DFT results

1. MgAuBiTe3 (P21/m), Cd substituting for Mg, 1 in 4: PBEsol+D3(BJ) (remark: doubtful: it includes the strain energy of another functional's geometry) substitution energy 1.07 eV